Task: estimate the rev-vdW-DF2 result for Ti(C6H6)(ads) on the mixed Si–Ti termination of C54-TiSi2(131) (unit cell edges a < b < c).
Answer: minimum bond length from adsorbed-species titanium to surface silicon 2.53 angstrom, minimum Ti-Ti bond length between adsorbate and surface 2.82 angstrom, minimum bond length from adsorbed-species carbon to surface titanium 2.43 angstrom, r_max(Ti–C), adsorbate-internal bonds 2.37 angstrom and r_max(C–C), adsorbate-internal bonds 1.46 angstrom